Calculated properties

Within DFT-r2SCAN, tetragonal SrTiO3 (P4mm) (remark: doubtful: it includes the strain energy of another functional's geometry) is found to have an energy relative to the Pm-3m structure of 1.40 meV/atom.